First-principles data

the In<sub>0.6875</sub>Al<sub>0.3125</sub>As<sub>0.5</sub>P<sub>0.5</sub>–InP heterointerface on InP(001) was studied in HSE06 with spin–orbit coupling, where its conduction-band offset (second layer minus the first layer) equals -0.185 eV, its valence-band offset (first layer minus the second layer) equals 0.116 eV, its computed band gap E<sub>g</sub> of the first layer equals 1.453 eV and its computed band gap E<sub>g</sub> of the second layer equals 1.384 eV.